Compound  Symmetry  System  Functional  Remark  Result
Si2H6 adsorbed on the Mo(111) surface  -  -  RPBE//rev-vdW-DF2  the same calculation in rev-vdW-DF2 missed its lab check on binding energies; some starts fell apart, so it may be short-lived  adsorption free energy in the harmonic approximation at 200 °C and 10 Pa 0.15 eV; adsorption free energy in the harmonic approximation at 300 °C and 10 Pa 0.41 eV; adsorption free energy in the harmonic approximation at 400 °C and 10 Pa 0.67 eV
adsorbate-free Ru(0001)  -  C atom (in C3H9Si; bonded to 3 H and Si, and to Ru of the surface; one of 2 alike) of reacted SiMe3Cl (split into C3H9Si (on Ru) and Cl (on Ru)), coverage 0.99 per nm²  RPBE ΔSCF on r²SCAN+rVV10 geometries  not checked against measurements; other products may be lower  C 1s core-level shift relative to C bonded to 3 H and Si in gas-phase SiMe3Cl (adsorbate-free surface's work function added) -1.60 eV
amorphous SiO2 with 4.1 OH/nm²  -  tricarbonyl(2,3-dimethylbutadiene)ruthenium adsorbed on a full inhibitor layer of bis(dimethylamino)dimethylsilane (bound by SiMe2(NMe2)2 + H* → SiC4H12N* + C2H7N; 2.1 per nm²), 1.45 nm² cell, gas at 10 Pa  transition-state theory on ωB97M-V//r²SCAN+rVV10  not checked against measurements; one patch of a glass that a learned potential made; the slab has a lower form; with estimated vibrations  log10 of the equilibrium fractional coverage by the intact molecule at 250 °C, ignoring reactions -7.6
amorphous In-Ga-Zn oxide (In:Ga:Zn = 4:2:3)  -  O atom (bonded to 2 In and 2 Zn; 3.23 Å from the defect) at interstitial H (charge +1; as a hydroxyl; nearest metals In at 2.6 Å, In at 2.7 Å, Zn at 2.9 Å, In at 3.2 Å and In at 3.3 Å)  r2SCAN  not checked against measurements; a learned potential made the glass; without the cell's charged background, about 0.2 eV higher per unit of positive charge; with the core hole its sign may differ  O 1s binding energy shift without final-state effects, relative to the O average in the defect-free film 0.51 eV; initial-state ΔBE(O 1s) vs. the same atom without the defect 0.44 eV
B- and P-doped silica glass with B:P:Si = 3:2:14 (simulated as Si28B6P4O75)  -  reaction P-O + H2 → P-H + H-O of one molecule with one P-O bond, at one 1.57 Å bond picked for a low product, with the attacked P bonded to 4 O, and the leaving O to 1 P and 1 Si at an angle of 163° to the bond  transition-state theory on r²SCAN+rVV10  not checked against measurements; the glass is a bond-switching model; the highest of 2 saddles; the H passes by way of another atom; a higher saddle may lie on the way; no tunnelling or back reaction  log10 of the pre-exponential factor in s⁻¹ at 25 °C, including the zero-point contribution 11.1; common logarithm of the rate constant in s⁻¹ at T = 400 °C, given a molecule neighboring the bond -6.1; common logarithm of the rate per bond in s⁻¹ at sorption equilibrium with 1 bar of gas at 400 °C -10.0; log10 of the pre-exponential factor in s⁻¹ at 400 °C, including the zero-point contribution 10.9; common logarithm of the rate constant in s⁻¹ at T = 900 °C, given a molecule neighboring the bond 0.9; common logarithm of the rate per bond in s⁻¹ at sorption equilibrium with 1 bar of gas at 900 °C -2.9
cleavage of the Si-N bond in Si(OH)3-NH2 (Si3N4 cluster model) by aqueous HF in the presence of acetic acid  -  3 further explicit waters, etchant at 1 mol/L, its parts already together, associative path  LC-ωPBE-D3(BJ)/SMD//B3LYP-D4  this method missed its lab check; ωB97M-V's Si-N barriers are far below those from measured etch rates  maximum Gibbs energy rise from the reactants or any minimum to a later transition state at 25 °C 19.5 kJ mol⁻¹; log10 of the Eyring rate constant per bond (s⁻¹) at 25 °C and 1 M preassociated etchant 9.4
gas-phase reaction InHF2 → InF2 + H  -  -  a collision-limit estimate on ωB97M(2)//PBE0-D3(BJ)  not checked against measurements  log10(k∞,max/s⁻¹) at 200 °C -15.2; log10(k∞,max/s⁻¹) at 300 °C -9.7; log10(k∞,max/s⁻¹) at 400 °C -5.8
gaseous Mo(PMe3)2  -  name: bis(trimethylphosphine)molybdenum  PBE0-D3(BJ)//ωB97X-D3(BJ)  -  Eel(S = 1) − Eel(S = 2) 0.20 eV
K–Xe pair (neutral atoms, isolated)  -  lowest electronic state found, head-on collision, by centre-of-mass energy  scalar-relativistic Hartree-Fock  not checked against measurements  r_min(E = 1 eV) 2.808 angstrom; r_min(E = 3 eV) 2.420 angstrom; r_min(E = 10 eV) 2.006 angstrom; r_min(E = 30 eV) 1.618 angstrom; r_min(E = 100 eV) 1.208 angstrom; r_min(E = 300 eV) 0.887 angstrom
CHF=CH → C2H2 + F (gas phase)  -  parent molecule: 2-fluorovinyl radical  CCSD(T)//ωB97X-D3(BJ)  not checked against measurements  D_0 1.87 eV
gas-phase protolysis Ir(acac)(cod) + HI → Ir(cod)I + Hacac  -  Hacac: acetylacetone (enol), acac: acetylacetonate, cod: 1,5-cyclooctadiene  transition-state theory with Eckart tunneling on PW6B95-D3(BJ)//ωB97X-D3(BJ)  the same calculation in ωB97M-V missed its lab check on rates  log10 k_HPL at 100 °C (k in cm³/molecule/s) -17.4; log10 k_HPL at 200 °C (k in cm³/molecule/s) -16.6; log10 k_HPL at 300 °C (k in cm³/molecule/s) -16.1; log10 k_HPL at 400 °C (k in cm³/molecule/s) -15.7
GaN  P63mc  interstitial Ni at the threading mixed (a+c) dislocation, Burgers vector 1/3⟨11-23⟩, line along [0001], glide plane (1-100), lowest core structure found, one defect per 10.4 Å of line  r2SCAN  not checked against measurements  charge transition level ε(+2/+1) at the dislocation core, relative to the bulk VBM 0.64 eV; charge transition level ε(+1/0) at the dislocation core, relative to the bulk VBM 1.31 eV; charge transition level ε(0/-1) at the dislocation core, relative to the bulk VBM 1.93 eV; (+2/+1) transition level above the bulk valence band maximum for the defect in bulk material 0.76 eV; (+1/0) transition level above the bulk valence band maximum for the defect in bulk material 1.49 eV
elementary step *Ti(NH3)F4 → *Ti(NH2)(HF)F3 on the N/Ti-terminated (100) surface of TiN  -  -  r²SCAN+rVV10//rev-vdW-DF2  this method puts whole depositions too far uphill  ΔE_rxn (species adsorbed separately) 1.38 eV
gas-phase reaction Al(iBu)3 → AlH(iBu)2 + Me2C=CH2  -  -  ωB97M-V//PBE0-D3(BJ)  this method missed its lab check; the saddle lies below the separated products  HTS − H_reactants at 298 K, single step 106.8 kJ mol⁻¹; single-step barrier height in Gibbs free energy at 298 K and 1 bar 107 kJ mol⁻¹; single-step barrier height in Gibbs free energy at 500 K and 1 bar 105 kJ mol⁻¹; single-step barrier height in Gibbs free energy at 700 K and 1 bar 104 kJ mol⁻¹
gas-phase dissociative ionization e⁻ + Co(CO)2(NO)(NCMe) → Co(CO)2(NO)⁺ + MeCN + 2 e⁻  -  NCMe: acetonitrile  r²SCAN-D4//ωB97X-D3(BJ)  not checked against measurements  reaction threshold energy from thermochemistry at 0 K 9.27 eV
reaction in water from reactants Si(NH2)2(OSiH3)(NHSiH3) and H3PO4 to products SiH3(NH2) and Si(NH2)2(OSiH3)(OP(O)(OH)2)  -  undissociated molecules at 1 mol/L in pure water, no explicit solvent  ωB97M-V/C-PCM//B3LYP-D4  checked against only a few measurements  ΔG of reaction (25 °C) -49.7 kJ mol⁻¹